When the neutral point defect V_O (site 1 of 3) in BaSrRu2O6 (Imm2) (relative to the pure elements, supercell of 30 atoms) is calculated with SevenNet-l3i5 (machine-learned potential), the defect formation enthalpy ΔHf is 3.0 eV.
When a 2D sheet of NiClBr (R3m) (1-layer-thick film) is calculated with PBE+D2, the maximum local spin moment is 1.434 μ_B.
We ran GGA-PBEsol on a neutral Ba vacancy in tetragonal BaTiO3 (P4mm) (30-atom cell) and found that its average outward movement of the atoms coordinating the defect site is 0.041 Å and its maximum change in position of a host atom is 0.089 Å.
When NiSi2 (Fm-3m) is measured, the formation enthalpy is -94.5 kJ/mol (298 K). When CaF2-type NiSi2 is calculated with LDA (remark: doubtful: it includes the strain energy of another functional's geometry), the E_form is -0.4 eV per atom.
When the (100) surface of NbMo (Cmmm) (8.1 Å film) is calculated with SevenNet-l3i5 (machine-learned potential), the surface energy γ is 2.5 J/m^2.
We ran PBE+D3 on a 2D sheet of 1T-SnSSe (number of layers: 2) (remark: doubtful) and found that its electron affinity χ is 5.1 eV.
When TaNb4N5 (I4/m) is calculated with GGA-PBEsol, the volume is 11 Å³ per atom.
We ran GGA-PBEsol on Pb2Sn4Se3Te3 (P2/m) and found that its E_form is -0.4 eV per atom.